[r2SCAN+U+rVV10] Rb3CuMn2Br9 in P-3m1: net moment = 0.60 μB/atom
[r2SCAN meta-GGA] tetragonal Co2MnRu in P4/mmm: interband ε2 (3 eV) = 19, interband ε2 (5 eV) = 7.5